trigonal VNbC (space group P3m1), neutral missing vanadium atom, 27-site supercell by PBEsol => density of states within about 0.4 eV of the Fermi level 0.674 states/eV per atom
ScInO3 (space group R3c) by PBEsol => static dielectric constant 16.3
corundum-type In₂O₃ (space group R3̄c), Sn substituting for In, 1/12 substitution by PBE+D3(BJ) (remark: doubtful: the k-mesh, or the interpolation on it, may be too coarse) => calculated widest gap near the Fermi level 0.839 eV; vs experiment: undoped In2O3 (corundum (α), R-3c): optical gap = 3.7 eV
In3Ga2As5 (space group Cm), (010) surface, 8.5 Å film by PBE+D3(BJ) => ionization energy 4.81 eV
monoclinic In₃Sc₄N₇ (space group C2/m), Pb substituting for In (site 1 of 2), dopant: Pb, 16.7% by LDA => calculated widest gap near the Fermi level 0.785 eV, calculated gap between filled and empty levels 0.000 eV
3R-MoSSe (space group R3m) by HSE06@PBE => calculated smallest direct gap 2.167 eV
wurtzite GaN (space group P63mc), (10-10) surface, 5.6 Å film by LDA => ionization energy 6.06 eV; vs experiment: GaN (P63mc): ionisation energy = 7.5 eV (p-type; sum of electron affinity and band gap)
monoclinic Sn₂Ni₃Sb₂ (space group C2/m), (001) facet, 15.6 Å thin film by PBE => surface energy 0.67 J/m2